r²SCAN+rVV10 run on bare Cu(111), reaction Hf(OtBu)4 → C16H35HfO4* + H* (by C-H scission; Hf(OtBu)4 = tetrakis(tert-butoxo)hafnium) at a full inhibitor layer of ethanol (bound by EtOH → C2H5O* + ½ H2; 4.7 per nm²), 1.48 nm² cell (remark: an unconfirmed saddle; the inhibitors move aside, over an unknown barrier) finished: C–H distance between the reacting atoms in the transition state = 1.76 Å, H–Cu distance between the reacting atoms in the transition state = 1.86 Å, C–Cu distance between the reacting atoms in the transition state = 2.13 Å
r²SCAN+rVV10 run on clean Ru(0001) surface, reaction Ru(EtCp)2 → C14H17Ru* + H* (by C-H scission; Ru(EtCp)2 = bis(ethylcyclopentadienyl)ruthenium) at a full inhibitor layer of pyridine (bound by pyridine → pyridine*; 2.5 per nm²), surface cell area 1.57 nm² (remark: other bonds change too; the inhibitors move aside, over an unknown barrier) finished: C–H distance between the reacting atoms in the transition state = 1.37 Å, H–Ru distance between the reacting atoms in the transition state = 2.65 Å, C–Ru distance between the reacting atoms in the transition state = 2.39 Å
r²SCAN+rVV10 run on clean Mo(110) surface, reaction Ru(EtCp)2 → C14H17Ru* + H* (by C-H scission; Ru(EtCp)2 = bis(ethylcyclopentadienyl)ruthenium) at a full inhibitor layer of ethanol (bound by EtOH → C2H5O* + ½ H2; 5.9 per nm²), less one molecule per cell,, surface cell area 1.54 nm² (remark: the reference layer relaxed to a lower form) finished: C–H distance between the reacting atoms in the transition state = 1.46 Å, H–Mo distance between the reacting atoms in the transition state = 2.00 Å, C–Mo distance between the reacting atoms in the transition state = 2.59 Å
r²SCAN+rVV10 run on bare W(110), reaction HfCp(OMe)3 → C8H13HfO3* + H* (by C-H scission; HfCp(OMe)3 = (cyclopentadienyl)trimethoxohafnium) at a full inhibitor layer of aniline (bound by aniline → C6H6N* + ½ H2; 2.0 per nm²), less one molecule per cell,, 1.48 nm² cell finished: C–H distance between the reacting atoms in the transition state = 1.49 Å, H–W distance between the reacting atoms in the transition state = 1.79 Å, C–W distance between the reacting atoms in the transition state = 2.38 Å